Simulation summary

- GST-124 (GeSb2Te4) (space group I-4m2): PBE energy of formation -0.01 eV/atom; vs expt.: GeSb2Te4 (layered tetradymite-like, R-3m): formation enthalpy -79.14 kJ/mol (298 K, silver-saturated, extrapolated from 455-505 K, EMF of galvanic cells)
- TaNbS5 (space group Imma): PBEsol (remark: doubtful: it includes the strain energy of another functional's geometry) energy of formation -0.67 eV/atom
- TaW2CN2 (space group P3m1): rSCAN (remark: doubtful: it includes the strain energy of another functional's geometry) energy of formation -0.56 eV/atom
- Nb2Te3Se, atomically thin sheet: PBE energy of formation -0.53 eV/atom
- 3R-copper aluminum dioxide: AM05 energy of formation -2.01 eV/atom
- TiWRu2 (space group P4/mmm): PBE (remark: doubtful: it includes the strain energy of another functional's geometry) energy of formation -0.24 eV/atom
- NaScTe2 (space group I4/mcm): PBE (remark: doubtful: it includes the strain energy of another functional's geometry) energy of formation -0.99 eV/atom
- LiAu (space group I41/amd): PET-OMat-S (machine-learned potential) energy of formation -0.51 eV/atom